DFT results

Mg2BeCd3Te6 (P3m1)
functional: mBJ
hole conductivity effective mass (directional harmonic mean): 0.440 mₑ

GeS2 (P3121)
functional: r²SCAN
hole conductivity effective mass (directional harmonic mean): 1.206 mₑ
modulus of rigidity (Hill average): 16.45 GPa
polycrystalline Young's modulus (Hill): 42.12 GPa
elastic constant C11: 46.95 GPa
elastic constant C12: 24.34 GPa
measured: GeS2 (amorphous): shear modulus 6.06 GPa (glass, listed for glass transition range), Young's modulus 20 GPa

monoclinic C5H5BO4 (P21/c), +2.4% biaxial (001) strain at constant perpendicular cell length
functional: vdW-DF
hole conductivity effective mass (directional harmonic mean): 2.882 mₑ

orthorhombic TlGaO2 (Ima2)
functional: GGA-PBEsol
hole conductivity effective mass (directional harmonic mean): 1.243 mₑ

rhombohedral KNaBeGeBr6 (R3), constrained to the KNaBeGeCl6 lattice
functional: GGA-PBEsol
remark: doubtful
hole conductivity effective mass (directional harmonic mean): 1.850 mₑ

orthorhombic FrKMnF5 (Pmmm), under +5.4% shear between [001] and [100]
functional: GGA-PBEsol
remark: doubtful
hole conductivity effective mass (directional harmonic mean): 2.079 mₑ

triclinic C38H40Cl6N6O2S2 (P-1), at 2 GPa
functional: r²SCAN+D3(BJ)
remark: doubtful: the cell isn't fully relaxed
hole conductivity effective mass (directional harmonic mean): 0.804 mₑ

In4GaScN6 (Pmm2)
functional: v2-sregTM
hole conductivity effective mass (directional harmonic mean): 0.252 mₑ

In2Al3P5 (R3m), -1% biaxial strain in the (0001) plane
functional: LDA
hole conductivity effective mass (directional harmonic mean): 0.287 mₑ

Y4Ag4Se3STe4 (Pm), +3.6% shear strain between [001] and [010]
functional: r²SCAN
hole conductivity effective mass (directional harmonic mean): 0.680 mₑ
strain energy E_s: 2.227 meV per atom
τ: 0.718 GPa

monoclinic Cu2SO3 (P21/c), (010)-plane biaxial strain: +1.6%
functional: r²SCAN
remark: doubtful
hole conductivity effective mass (directional harmonic mean): 4.455 mₑ

zinc-blende CdSe (F-43m), +2.4% biaxial strain in the (110) plane
functional: mBEEF
hole conductivity effective mass (directional harmonic mean): 0.279 mₑ
strain energy E_s: 7.276 meV per atom
half-trace of the in-plane stress tensor (compression negative): 1.863 GPa
measured: unstrained CdSe (P63mc): hole mass 0.6 m_e (density-of-states)

monoclinic Cs2Hg2Te3 (C2/m)
functional: EV93
hole conductivity effective mass (directional harmonic mean): 0.561 mₑ

tetragonal KAlTe2 (P42/m), (001)-plane biaxial strain: -1.5%
functional: SOGGA
hole conductivity effective mass (directional harmonic mean): 0.815 mₑ
strain energy E_s: 0.971 meV per atom
half-trace of the in-plane stress tensor (compression negative): -0.221 GPa

rhombohedral Pb2Zn3STe4 (R3m), constrained to the Cd2Zn3STe4 lattice
functional: optPBE-vdW
hole conductivity effective mass (directional harmonic mean): 0.389 mₑ

monoclinic La2YCu3O6 (C2/m), (001)-plane biaxial strain: +3%
functional: LDA
hole conductivity effective mass (directional harmonic mean): 1.656 mₑ